Simulation summary

Calculations on a surface Hf atom (bonded to 6 O, and to O of the adsorbate; 1.8 Å below the adsorbate-free surface's top heavy atom; one of 2 alike) beside reacted CO2 (turned into CHO3 (with OH from the slab, on Hf)) on monoclinic HfO2(-111) hydroxylated to 2.3 bridged and 2.3 terminal OH groups/nm² (coverage 0.76 × 10¹⁴ cm⁻²) with r²SCAN on r²SCAN+rVV10 geometries (remark: other products may be lower) yield a Hf Bader charge (ground state) of 2.68 e and a final-state partial charge on Hf from Bader analysis, including the charge of the core hole of 2.82 e.